Within r2SCAN meta-GGA, Ti3Pd4Sb4 (I-42m) is found to have a wavenumber of the most intense infrared band of 229 cm-1, an I$_{IR}$ of the strongest band of 1341 km/mol, an IR intensity summed over all modes of 2559 km/mol and a highest infrared-active longitudinal optical mode frequency of 253 cm-1.

Within r2SCAN meta-GGA, BeSnN2 (I-42d) is found to have a wavenumber of the most intense infrared band of 652 cm-1, an I$_{IR}$ of the strongest band of 1833 km/mol, an IR intensity summed over all modes of 4215 km/mol and a highest infrared-active longitudinal optical mode frequency of 803 cm-1.

Within r2SCAN meta-GGA, orthorhombic aluminum niobate (Pbcn) is found to have a wavenumber of the most intense infrared band of 112 cm-1, an I$_{IR}$ of the strongest band of 1324 km/mol, an IR intensity summed over all modes of 9762 km/mol and a highest infrared-active longitudinal optical mode frequency of 859 cm-1.

Within r2SCAN+U and HSE06, Ni2CrO2(BO3) (Pbam) is found to have a wavenumber of the most intense infrared band of 1226 cm-1, an I$_{IR}$ of the strongest band of 1535 km/mol, an IR intensity summed over all modes of 6698 km/mol and a highest infrared-active longitudinal optical mode frequency of 1357 cm-1.

tetragonal GdZnAsO (P4/nmm) was studied in r2SCAN and HSE06, where its wavenumber of the most intense infrared band equals 335 cm-1, its I$_{IR}$ of the strongest band equals 1417 km/mol, its IR intensity summed over all modes equals 3077 km/mol and its highest infrared-active longitudinal optical mode frequency equals 547 cm-1.

Within r2SCAN+U and HSE06, monoclinic TlMnF$_{4}$·H$_{2}$O (C2/c) is found to have a wavenumber of the most intense infrared band of 3575 cm-1, an I$_{IR}$ of the strongest band of 1221 km/mol, an IR intensity summed over all modes of 4558 km/mol and a highest infrared-active longitudinal optical mode frequency of 3605 cm-1.

orthorhombic MnTiSb$_{2}$O$_{8}$ (Cmmm) was studied in r2SCAN+U and HSE06, where its wavenumber of the most intense infrared band equals 375 cm-1, its I$_{IR}$ of the strongest band equals 3067 km/mol, its IR intensity summed over all modes equals 13392 km/mol and its highest infrared-active longitudinal optical mode frequency equals 831 cm-1.

tetragonal AgIn$_{5}$S$_{8}$ (P$\bar{4}$2m) was studied in r2SCAN+rVV10 and r2SCAN, where its wavenumber of the most intense infrared band equals 259 cm-1, its I$_{IR}$ of the strongest band equals 1146 km/mol, its IR intensity summed over all modes equals 4003 km/mol and its highest infrared-active longitudinal optical mode frequency equals 358 cm-1.